Simulation summary

Compound & Space group & System & Method & Remark & Result \\
\hline
Hf$_3$ZrO$_8$ & P1 & - & PBE & - & formation energy from the elements -3.51 eV atom⁻¹ \\
Ga2AlPSb2 & P3m1 & (11-20) surface, 6.3 Å film & PBE & doubtful: the gap is so narrow that the bands may be crossed or inverted & computed minimum vertical band gap 0.244 eV \\
Li$_2$CuSb & F$\bar{4}$3m & - & PBEsol & - & computed maximum gap around the Fermi energy 0.459 eV; computed HOMO-LUMO gap 0.459 eV \\
PtTe(11$\bar{2}$0) slab & R$\bar{3}$m & 4.0 Å slab & PBE & - & mean distance to the closest neighbouring atom 2.495 Å; slab thickness between the outermost nuclei 2.051 Å; minimum atomic pair distance r$_{min}$ 2.495 Å \\
ZrSnS$_4$ & P$\bar{3}$m1 & neutral $\mathrm{S_{Sn}}$ defect, 24-atom supercell, referenced to the pure elements & LDA & - & formation enthalpy 2.25 eV \\
tetragonal silver gallium sulfide(110) slab & - & 6.0 Å slab & PBEsol & - & conduction band minimum below the vacuum level 4.32 eV \\
CSi2 & Imm2 & (100) surface, 4.8 Å film & PBE & - & surface energy 1.78 J m-2 \\
gallium phosphide (GaP) & P3m1 & $\mathrm{Pb_{Ga}}$ defect, 1/18 substitution & PET-OMat-S (machine-learned potential) & - & energy of substitution 1.93 eV \\
aluminum diboride (AlB$_2$) & P6/mmm & (11$\bar{2}$0) facet, 7.5 Å slab & LDA & doubtful: it includes the strain energy of another functional's geometry & surface energy 2.49 J m-2 \\
VFe & - & (110) film, about 10 Å thick, with Co for the outermost V & PBE & doubtful & net magnetic moment μ 1.00 μB/atom \\
Ti$_2$CO & R$\bar{3}$m & neutral $\mathrm{N_{i}}$ defect, supercell of 28 atoms & PBE & - & D(E) averaged from about 0.4 eV below to about 0.4 eV above E$_F$ 0.340 states/eV per atom \\
GeBi$_2$Te$_4$ & R3m & 2D sheet, number of layers: 2 & rVV10 & - & cleaving energy 0.51 J m-2 \\